Calculated properties

[transition-state theory on rev-vdW-DF2//r²SCAN+rVV10] low-cristobalite SiO2(101) carrying 4.9 single (Q³) SiOH groups per 100 Å², reaction O-AlMe2* + H2O2 → O-AlMe(OMe)* + H2O (oxidant's insertion; following O-H* + AlMe3 → O-AlMe2* + CH4; the grafted Al is bonded to one O and one OH of the surface), simulation box cross-sectional area: 1.63 nm2 (remark: not checked against measurements; a lower path may exist): log10 of the rate constant of crossing the barrier in s⁻¹ (from the adsorbed state, 100 °C) = 8.9, log10 of the rate constant of crossing the barrier in s⁻¹ (from the adsorbed state, 200 °C) = 10.1, log10 of the rate constant of crossing the barrier in s⁻¹ (from the adsorbed state, 300 °C) = 10.8, log10 of the rate constant of crossing the barrier in s⁻¹ (from the adsorbed state, 400 °C) = 11.4
[transition-state theory on RPBE//r²SCAN+rVV10] Si(001) 2x1 (rest of the surface covered with H), reaction CH3* + H* → CH4(g) (recombinative desorption) at facing atoms of two dimer rows (Si-CH3 and Ge-H), simulation box cross-sectional area: 2.36 nm2 (remark: r2SCAN+rVV10 missed its lab check on barriers): log10 of the rate constant of crossing the barrier in s⁻¹ (400 °C) = -6.5, log10 of the rate constant of crossing the barrier in s⁻¹ (600 °C) = -2.1, log10 of the rate constant of crossing the barrier in s⁻¹ (800 °C) = 0.7, log10 of the rate constant of crossing the barrier in s⁻¹ (1000 °C) = 2.6
[transition-state theory on r²SCAN+rVV10] 2×1 reconstruction of the clean Si(001) surface, reaction SiH2Cl2(g) → SiHCl2* + H* (dissociative adsorption) at neighbouring atoms of two dimers in one row (bare Si and bare Si), slab model with a 2.36 nm² lateral cell (remark: this method missed its lab check on barriers; the path was followed in a higher electronic state): log10 of the rate constant of crossing the barrier in s⁻¹ (from the adsorbed state, 800 °C) = 10.3, log10 of the rate constant of crossing the barrier in s⁻¹ (from the adsorbed state, 1000 °C) = 10.5
[transition-state theory on HSE06-D3(BJ)//r²SCAN+rVV10 with a CCSD(T) cluster correction] amorphous Si3N4 substrate covered with NH2 at 4.3 per nm² and NH at 4.3 per nm², etch step (*N)3SiF + HCl(g) → (*N)2SiClF + *NH (HCl breaking the Si-N back bond), at the Si atom initially bonded to one F (1.61 Å) and three N (1.74, 1.74, 1.75 Å), 1.74 Å bond cleaved, 1.16 nm² surface cell (remark: r2SCAN+rVV10 missed its lab check on barriers; a higher saddle may lie on the way; a proton is already shared or passed in the adsorbed state; its edge-sharing tetrahedra may be unusually reactive; one patch of a glass that a learned potential made; one site of one small amorphous model; the saddle covers only a later part of the step; the surface is metastable, as it has a lower form): log10 of the rate constant of crossing the barrier in s⁻¹ (from the adsorbed state, 25 °C) = -27.5, log10 of the rate constant of crossing the barrier in s⁻¹ (from the adsorbed state, 250 °C) = -10.2, log10 of the rate constant of crossing the barrier in s⁻¹ (from the adsorbed state, 600 °C) = -1.0
[transition-state theory on HSE06-D3(BJ)//r²SCAN+rVV10] Ge(100)-(2×1), with one OH and one H on each dimer, and every OH on the same side of the row, reaction O-H* + Si2Cl6 → O-Si(SiCl3)Cl2* + HCl (first ligand exchange; SiCl3 = trichlorosilyl), 1.28 nm² cell (remark: r2SCAN+rVV10 missed its lab check on barriers; a barrierless path may exist; a lower path may exist): log10 of the rate constant of crossing the barrier in s⁻¹ (from the adsorbed state, 400 °C) = 9.7